First-principles data

At the r2SCAN on r2SCAN+rVV10 geometries level, an isolated slab with 6 metal-atom layers built from bulk ferroelectric Pca21 ZrO2 in the (111) orientation (polar axis c, with 1 × (OH⁻ added on the positive face and H⁺ added on the negative face), doped with 1 Si for Zr per 46 Å² cell, dopants in the outermost cation layer at the polarization's negative face) (remark: the same calculation in r2SCAN+rVV10 missed its lab check; includes a lasting rearrangement of the host) shows an E_seg(Si) relative to a mid-film site (negative means segregation is preferred) of -1.352 eV per Si. At the PBEsol on r2SCAN+rVV10 geometries level, a vacuum-separated Hf0.5Zr0.5O2 (101) slab containing 6 cation planes and constructed from the tetragonal structure (space group P42/nmc) (indexed on a 3.6 × 3.6 × 5.2 Å cell, Hf and Zr in alternate planes, 1×2 cell, bare, doped with 1 Si for Hf per 90 Å² cell, dopants in the second cation layer at the face with the lower vacuum level before doping) (remark: the same calculation in r2SCAN+rVV10 missed its lab check) shows an E_seg(Si) relative to a mid-film site (negative means segregation is preferred) of -0.102 eV per Si. According to one-shot HSE06 on r2SCAN+rVV10 orbitals and geometries, a free-standing (100) film of 6 cation layers cut from polar orthorhombic (Pca21) HfO2 (polar axis c, 1×2 cell, bare, doped with 1 Si for Hf per 51 Å² cell, dopants in the outermost cation layer) (remark: the same calculation in r2SCAN+rVV10 missed its lab check; the doped film is only metastable; includes the doped film's leaving its phase with the dopants in the middle) has an E_seg(Si) relative to a mid-film site (negative means segregation is preferred) of 0.028 eV per Si.